Calculated properties

1. H interstitial defect in the vicinity of the monoclinic HfO2(001)/a-SiO2 interface, 3.4 Å into the amorphous SiO2 from interface 2, bonded to 1 O at charge +1, bonded to 1 Si at charge -1: HISS (remark: one site in one model; its depth differs with its charge; the same calculation in HSE06 missed its lab check) Fermi level above the monoclinic HfO2 VBM at which charge states +1 and -1 have equal formation energy 4.73 eV
2. gaseous ScCp2(SH): PBE0-D3(BJ) total dipole moment 3.19 D, highest occupied molecular orbital eigenvalue, ε_HOMO -6.59 eV, calculated E_gap (HOMO-LUMO) 4.99 eV, zero-point vibrational correction 468.2 kJ/mol, molar entropy under standard conditions of pressure, 298 K 453 J/(mol K), harmonic wavenumber of the strongest infrared band 810 cm^-1
3. B substituting for Si at the (110) twin boundary in MnP-type NiSi, substituting on the most open Si site, one solute atom per 0.68 nm²: r2SCAN meta-GGA (remark: not checked against measurements) solute segregation energy, referenced to a substitutional site in bulk NiSi (negative values favour segregation) 0.16 eV
4. rutile SnO2, vacancy-F pair (V_Sn–F_O), charge -2, spin 1/2, about C1 symmetry, nucleus: Sn with 6 O at 1.97 to 2.10 Å, 5.05 Å from the atom with the most spin: HSE06 hybrid DFT (remark: the isotropic part lacks core polarization) isotropic ¹¹⁹Sn hyperfine coupling constant A_iso 12.3 MHz, anisotropic ¹¹⁹Sn hyperfine coupling constant b (A∥ = a + 2b) -0.86 MHz
5. bare (100)-oriented silicon surface with asymmetric dimers in a primitive (2×2) pattern, C atom (bonded to H and 2 C, and to Si of the surface; one of 2 alike) of intact adsorbed MgCp2, coverage 0.85 per nm²: HSE06 ΔSCF on r²SCAN+rVV10 geometries (remark: its lab check passed, but had no case like this; partly dissociated, with a bond stretched by over 18%) C 1s XPS binding energy referred to the vacuum level of the surface before adsorption and calibrated to a single measured peak 289.93 eV
6. gas-phase dipolar dissociation e⁻ + IrCl(PF3)2 → IrCl(PF3)⁻ + PF3⁺ + e⁻: ωB97M-V//ωB97X-D3(BJ) (remark: not checked against measurements; includes a large, rough spin-orbit shift) 0 K thermochemical threshold energy 10.40 eV
7. Ga2O3 in the amorphous state, O atom (neighbours Ga at 1.82 Å (which has 4 O), Ga at 1.91 Å (5 O), Ga at 1.93 Å (5 O); 2.64 Å from the defect) at an O vacancy (charge +2; the missing O was bonded to 3 Ga; nearest metals Ga at 2.6 Å, Ga at 2.8 Å, Ga at 2.8 Å, Ga at 3.0 Å and Ga at 3.2 Å), 1 eV broadening, energy scale calibrated to ZnO's measured peak: r²SCAN with a full core hole (remark: not checked against measurements; a learned potential made the glass) O K-edge absorption cross section at the 1st of 3 peaks 1.59 Mb, peak absorption cross section at the oxygen K edge (2nd peak out of 3) 0.60 Mb, photoabsorption cross-section σ at the 3rd of 3 O K-edge peaks 0.64 Mb
8. adsorbate-free AlN(10-10), ordered monolayer of the thiol C18H38S (R-SH → RS* + H*, R = octadecyl, H* on a surface anion), 4.32 molecules per nm², 2 per cell: rev-vdW-DF2 (remark: not checked against measurements) ΔE_rxn per molecule (vs uncoated surface + gas, negative if favourable) -4.40 eV, area-normalised energy of reaction between the uncoated substrate and the vapour (negative when exothermic) -19.0 eV/nm²